Calculated properties

* FeIn$_{2}$S$_{4}$ (iron indium sulfide) in I-4, -0.5% biaxial strain in the (110) plane: PBEsol+DMFT long-time d-shell moment in the paramagnet (maximum over sites) 3.419 μB, largest instantaneous d-shell moment m$_{inst}$ 3.485 μB
* HfFeAs (hafnium iron arsenide) in P-62m: PBEsol+DMFT (remark: not the ground state) long-time d-shell moment in the paramagnet (maximum over sites) 0.998 μB, largest instantaneous d-shell moment m$_{inst}$ 1.927 μB, quasiparticle mass enhancement 2.622
* V$_{2}$MoTe$_{6}$ (vanadium molybdenum telluride) in C2/m: PBEsol+DMFT long-time d-shell moment in the paramagnet (maximum over sites) 0.291 μB, largest instantaneous d-shell moment m$_{inst}$ 1.933 μB, quasiparticle mass enhancement 1.238
* Ti$_{2}$VTe$_{4}$ (titanium vanadium telluride) in P-1, +0.8% biaxial strain in the (001) plane: PBEsol+DMFT long-time d-shell moment in the paramagnet (maximum over sites) 2.523 μB, largest instantaneous d-shell moment m$_{inst}$ 2.859 μB
* intermetallic CoNiAl$_{5}$ in R3m: PBEsol+DMFT long-time d-shell moment in the paramagnet (maximum over sites) 0.330 μB, largest instantaneous d-shell moment m$_{inst}$ 1.395 μB, quasiparticle mass enhancement 1.458
* Mg2Sc2Ti in I4/mmm, +1.5% shear strain between [001] and [110]: PBEsol+DMFT long-time d-shell moment in the paramagnet (maximum over sites) 0.247 μB, largest instantaneous d-shell moment m$_{inst}$ 1.708 μB, quasiparticle mass enhancement 1.106
* Mg$_{2}$HfZrRh$_{2}$Ga$_{2}$ in P-4m2: PBEsol+DMFT long-time d-shell moment in the paramagnet (maximum over sites) 0.074 μB, largest instantaneous d-shell moment m$_{inst}$ 1.177 μB, quasiparticle mass enhancement 1.054
* B2 NiMn, -2% uniaxial strain along [001]: PBEsol+DMFT long-time d-shell moment in the paramagnet (maximum over sites) 3.527 μB, largest instantaneous d-shell moment m$_{inst}$ 3.680 μB
* Nb4TaC4 in I4/m: PBEsol+DMFT long-time d-shell moment in the paramagnet (maximum over sites) 0.067 μB, largest instantaneous d-shell moment m$_{inst}$ 1.664 μB, quasiparticle mass enhancement 1.046
* intermetallic Mn$_{2}$CoAl in F-43m: PBEsol+DMFT long-time d-shell moment in the paramagnet (maximum over sites) 3.161 μB, largest instantaneous d-shell moment m$_{inst}$ 3.418 μB
* TaCrIrNi in Pmmm: PBEsol+DMFT long-time d-shell moment in the paramagnet (maximum over sites) 0.944 μB, largest instantaneous d-shell moment m$_{inst}$ 2.206 μB, quasiparticle mass enhancement 1.702
* MgLa$_{2}$CrO$_{6}$ (magnesium lanthanum chromium oxide) in R-3, -0.8% biaxial strain in the (0001) plane: PBEsol+DMFT long-time d-shell moment in the paramagnet (maximum over sites) 1.936 μB, largest instantaneous d-shell moment m$_{inst}$ 2.278 μB